{"compound": "3C-carborundum", "system": "P at an interstitial site (P_i)", "method": "DD-RSH-CAM", "remark": "a lower state may be missing; an unsure finite-size correction; the guest may have taken a host atom's site; this method missed its lab check", "E(5+/3+) - E_VBM [eV]": 0.71, "E_CBM - E(5+/3+) [eV]": 1.73}
{"compound": "gaseous In(allyl)Me2", "system": "name: (allyl)dimethylindium", "method": "ωB97X-D3(BJ)", "ZPE [eV]": 3.831}
{"compound": "clean Mo(110)", "system": "reaction [C2H5O]* + Ru(tmm)(CO)3 → [C2H5O]Ru(tmm)(CO)2* + CO (Ru(tmm)(CO)3 = tricarbonyl(trimethylenemethane)ruthenium) at a full inhibitor layer of ethanol (bound by EtOH → C2H5O* + ½ H2; 5.9 per nm²), less one molecule per cell,, surface cell area 1.54 nm², p = 10 Pa", "method": "transition-state theory on rev-vdW-DF2//r2SCAN+rVV10", "remark": "not checked against measurements; a lower path may exist; from a constrained structure, not a true saddle; the reference layer relaxed to a lower form; the top may be a constrained point on the way into the layer; with estimated vibrations", "base-10 logarithm of the unimolecular rate constant from the adsorbed state in s⁻¹ at 250 °C": 4.2}
{"compound": "Cl on O's site in amorphous InGaZnO4 of low density (5.24 g/cm³)", "system": "at an O site originally bonded to Ga at 1.84 Å, Ga at 1.84 Å, Zn at 2.04 Å", "method": "DD-PBE0", "remark": "a learned potential made the glass; not checked against measurements; one site in one model", "energy of reaction of ½Cl2 with the oxygen vacancy of charge 0 to give a filled site of charge +1 (Fermi level at the bottom of the conduction band, negative if energetically favourable) [eV]": -1.02, "energy of reaction of ½Cl2 with the oxygen vacancy of charge +2 to give a filled site of charge +1 (Fermi level at the bottom of the conduction band, negative if energetically favourable) [eV]": -2.93}
{"compound": "the gas-phase ligand exchange WCl6 + SiH3N(CH3)2 → W(N(CH3)2)Cl5 + SiH3Cl", "method": "ωB97X-D3(BJ)", "reacting W-Cl bond length in reactant 1 [Å]": 2.27, "Mayer bond order of the reacting W-Cl bond in the first reactant": 1.17, "q(W) (Hirshfeld, reactant 1) [e]": 0.57, "second reactant's reacting Si–N bond length [Å]": 1.72, "MBO of the reacting Si–N bond in reactant 2": 1.11, "Hirshfeld charge of the silicon atom in the second reactant [e]": 0.34}
{"compound": "wz-Al0.75Sc0.25N with Si and compensating vacancies on 6.25% and 2.08% of the cation lattice sites, respectively", "system": "(0001) film, ε_xx = ε_yy = -2%, single SQS cell (Al32Sc12Si3N48)", "method": "HSE06 on r2SCAN+rVV10 geometries", "remark": "this method missed its lab check", "calculated electronic band gap (counting any defect levels) [eV]": 3.94}
{"compound": "neutral Al atom interacting with a neutral Rh atom in vacuum", "system": "lowest electronic state found, relative to the separated-atom limit", "method": "scalar-relativistic r2SCAN", "remark": "not checked against measurements", "interatomic potential at 0.5 Å [eV]": 1110.5, "interatomic potential at 0.6 Å [eV]": 630.7, "interatomic potential at 0.7 Å [eV]": 381.1, "interatomic potential at 0.8 Å [eV]": 238.8, "interatomic potential at 0.9 Å [eV]": 150.9, "interatomic potential at 1 Å [eV]": 94.40}
{"compound": "bare Ir(111)", "system": "O atom (bonded to C) of intact adsorbed CoCp(CO)2, coverage 0.98 per nm²", "method": "r2SCAN ΔSCF on r2SCAN+rVV10 geometries", "remark": "its lab check passed, but had no case like this; partly dissociated, with a bond stretched by over 18%; at best metastable, as a reacted form is lower", "O 1s binding energy (referenced to the Fermi level, calibrated to one measured line) [eV]": 531.22}